PBEsol on r²SCAN geometries gives W_Ta substitutional defect in amorphous Ni50Ta50 (averaged over sites) (remark: not checked against measurements; a learned potential made the glass; only 2 sites gave a value; sites were chosen for an easy hop of the host's atom) a binding energy to a neighbouring Ta vacancy (positive if they attract) of -0.43 eV and a barrier to hop into a neighbouring Ta vacancy of 0.43 eV.
RPBE on rescaled r²SCAN geometries predicts that a self-supporting film (orientation (0001), thickness 1.07 nm) of Ru in P6_3/mmc, #194 (5-atomic-layer slab, ordered N adsorption on the top side at a coverage of 7.9 × 10¹⁴ atoms/cm², conduction along [11-20] at 300 K) (remark: not checked against measurements) has a ballistic conductance per width of 17.0 G₀/nm, a ballistic conductance per cross-sectional area of 1.22 ×10¹⁵ S/m², a ratio to the bulk's ballistic conductance per area of 0.851, a ratio to the bulk's conductivity (at the same constant relaxation time) of 0.568 and a ratio to the clean film's ballistic conductance (along the same crystal direction) of 0.702.
LDA on r²SCAN+rVV10 geometries gives a free-standing (-111) slab of monoclinic (P21/c) Hf0.5Zr0.5O2 with 10 cation layers (alternately stacked hafnium and zirconium planes, uncoated) (remark: not checked against measurements) a surface energy (mean of both faces) of 1.34 J/m², an energy relative to the bulk monoclinic (P21/c) phase of 183.7 meV per cation and a magnitude of the difference between its faces' vacuum levels of 0.05 eV.
ωB97M-V//ωB97X-D3(BJ) predicts that the gas-phase dissociative ionization e⁻ + RuCl3(NH2) → RuCl3 + NH2⁺ + 2 e⁻ (remark: not checked against measurements) has a thermochemical threshold energy at 0 K of 13.57 eV.
RPA+rSE@PBEsol//r²SCAN+rVV10 predicts that ZrCl4 adsorbed on α-cristobalite SiO2(101) with 2.4 OSiMe3 and 2.4 OH per nm² (coverage 0.61 per nm², intact) (remark: not checked against measurements; distant slab atoms move, so it may depend on the cell's size; one of several forms of this termination) has an adsorption energy (negative if bound) of -1.04 eV.
RPBE//rev-vdW-DF2 predicts that SiF3N(CH3)2* dissociation to SiF2N(CH3)2* + F* over the hexagonal MoSi2(10-11) surface with Si termination has an energy of the transition state relative to the gas-phase reactant of 1.72 eV.
r2SCAN gives an O atom (bonded to 4 Zn; 3.31 Å from the defect) at interstitial H (charge +1; as a hydroxyl; nearest metals Zn at 2.4 Å, Zn at 2.5 Å, Zn at 2.6 Å, Zn at 2.6 Å and Zn at 2.7 Å) in a-InZnO (In:Zn = 1:5) (remark: not checked against measurements; a learned potential made the glass; includes a lasting rearrangement of the glass; without the cell's charged background, about 0.2 eV higher per unit of positive charge; with the core hole its sign may differ) an initial-state O 1s binding-energy shift (relative to its element's mean in the defect-free film) of -0.49 eV and an initial-state O 1s binding-energy shift (relative to the same atom without the defect) of -0.17 eV.
HSE06 on r²SCAN+rVV10 geometries predicts that the polar Pca2₁ phase of Hf0.5Zr0.5O2 with 6.25 cat.% La and compensating vacancies on 1.56% of O sites (film orientation (001), +3% biaxial strain, Hf15Zr15La2O63 simulation cell, one quasi-random structure) (remark: not checked against measurements) has a theoretical band gap (counting any defect levels) of 4.92 eV.
PBEsol ΔSCF on r²SCAN+rVV10 geometries gives an F atom (bonded to Al of the surface) of reacted SiF4 (split into F3Si (on Al and N) and F (on Al)) on bare AlN(10-10) (coverage 1.08 per nm²) (remark: not checked against measurements; other products may be lower) a core-level F 1s binding-energy shift (relative to F bonded to Si in gaseous SiF4) of -4.54 eV.
RPBE//rev-vdW-DF2 predicts that AlH(CH3)2* → Al(CH3)2* + H* on Al/Ni-terminated NiAl(110) with 8.5 preadsorbed CO per nm² (cell cross-section 0.94 nm^2) (remark: any barrier to entering the layer is left out) has an energy of the transition state relative to the gas-phase reactant of 0.71 eV.
PBE0-D3(BJ)//ωB97X-D3(BJ) gives the gas-phase ion-pair formation e⁻ + AlMe2(O2CH) → AlMe(O2CH)⁺ + CH3⁻ + e⁻ (remark: not checked against measurements) a thermochemical threshold energy at 0 K of 10.02 eV.
HSE06 ΔSCF on r²SCAN+rVV10 geometries predicts that a surface Zn atom (bonded to 3 O, and to Cl of the adsorbate; 0.9 Å below the adsorbate-free surface's top heavy atom) beside intact adsorbed TaCl5 on amorphous InGaZnO4 with 6.9 OH per nm² (coverage 0.86 per nm²) (remark: its lab check passed, but had no case like this; one small patch, and a learned potential made the glass; the surface is metastable, as it has a lower form; at best metastable, as a reacted form is lower; a bond of the surface opens) has a core-level Zn 2p3/2 binding-energy shift (relative to the substrate's own line) of 0.46 eV.